phonons alone in r2SCAN, at 300 K predicts that hexagonal CuDySi [P6$_3$/mmc] has an electron MFP at 300 K from r²SCAN of 9.1 nm.
r2SCAN meta-GGA gives trigonal GaZn$_2$Cu$_2$ [P$\bar{3}$m1] a shear elastic modulus of 56 GPa and a modulus of elasticity of 143 GPa.